With PBE, we obtain for vanadium at the hafnium position in tetragonal perovskite SrHfO3 (substituted fraction x = 1/8) an a-axis lattice constant of 5.749 angstrom, a c-axis lattice parameter of 8.299 angstrom, an average distance from the dopant site to its 6 nearest neighbors of 1.987 angstrom and a change in average atomic volume of -1.949 %.

Calculations on C(N) (site 6 of 8) in InGa6AlN8 (Pm) (12.5% C doping) with HSE06 (remark: doubtful) yield a calculated max. energy gap near EF of 1.185 eV, a net μ_spin per cell of 0.167 μB and a maximum atom-resolved spin moment of 0.046 μB.